Simulation summary

DFT-r2SCAN run on AlNb3C2 in P6_3/mmc, no. 194, dilute limit of Sb doping finished: solution energy of Sb on the Al site = 0.10 eV, heat of solution of antimony on the aluminum sublattice at the solubility limit = 0.37 eV, ΔV per Sb-for-Al substitution = 2.8 Å3